Compound	Symmetry	System	Theory	Surface energy per unit area [J/m^2]
F2 La3 N2	R-3m, rhombohedral	(0001) face	r2SCAN+D4	0.13
Ir1 O6 Pd2	P42/mnm, tetragonal	(210) face	PBEsol	1.24